[r²SCAN+U+rVV10] In3CrCl6 in R-3c: electron effective mass = 3.40 m₀
[r²SCAN+rVV10] CISr in C2/m: electron effective mass = 0.94 m₀
[r²SCAN+U] Fe6O15Sr4Y2 in Fmm2: electron effective mass = 1.20 m₀
[r²SCAN+U] O6SbScV in C2/c: electron effective mass = 3.50 m₀
[r²SCAN+rVV10] Cs2RbYCl6 in Pmmn: electron effective mass = 0.75 m₀
[r²SCAN+rVV10] C6H6N2O in P21/c: electron effective mass = 8.40 m₀
[r²SCAN+rVV10] C2H10N2Nd2O16S4 in P-1: electron effective mass = 4.40 m₀
[r²SCAN+U+rVV10] Br2Cl2CuFe in C2: electron effective mass = 4.20 m₀
[r2SCAN] CaTiF6 (calcium fluorotitanate) in R-3: electron effective mass = 11.00 m₀
[r2SCAN] BeKP in Pnma: electron effective mass = 1.40 m₀
[r²SCAN+rVV10] Sn3SrTe4 in Cmmm: electron effective mass = 0.16 m₀
[r²SCAN+rVV10] GeRbScTe3 in P21/m: electron effective mass = 0.37 m₀
[r²SCAN+rVV10] AlFrTe2 in C2/c: electron effective mass = 0.59 m₀
[r2SCAN] CeEr3S6 in P21/m: electron effective mass = 0.77 m₀
[r²SCAN+U+rVV10] Cl8CsCuFe2 in C2/m: electron effective mass = 9.00 m₀
[r²SCAN+rVV10] PPbRb in P3m1: electron effective mass = 0.20 m₀
[r2SCAN] Cd2V2O7 in P-1: electron effective mass = 12.00 m₀
[r²SCAN+rVV10] I5In4Rb in I4/m: electron effective mass = 0.40 m₀
[r2SCAN] Li2BeSiS4 in I-4: electron effective mass = 0.44 m₀
[r2SCAN] O8S2TlY in C2/m: electron effective mass = 0.73 m₀
[r2SCAN] Ag3C6KMnN6 in P312: electron effective mass = 0.67 m₀
[r²SCAN+rVV10] AlCl3 (aluminium trichloride) in R-3: electron effective mass = 1.40 m₀
[r²SCAN+rVV10] CH8AsN3O4 in P21/c: electron effective mass = 0.68 m₀
[r²SCAN+U] CaF5Ti in P21/c: electron effective mass = 17.00 m₀
[r2SCAN] CsK2O7RbV2 in C2/m: electron effective mass = 4.10 m₀
[r2SCAN] AlGeO5Y in C2/c: electron effective mass = 0.46 m₀
[r2SCAN] AmB2O6Sc in R-3: electron effective mass = 9.60 m₀
[r2SCAN] K2NiF4-type Ca2SiO4 in I4/mmm: electron effective mass = 0.64 m₀
[r²SCAN+rVV10] C30H22N2S6 in P-1: electron effective mass = 1.60 m₀
[r²SCAN+rVV10] CeKSe2 in R-3m: electron effective mass = 15.00 m₀
[r²SCAN+rVV10] Br6TaTe2 in P-1: electron effective mass = 3.20 m₀
[r²SCAN+rVV10] C10H8N2O2S in P-1: electron effective mass = 8.00 m₀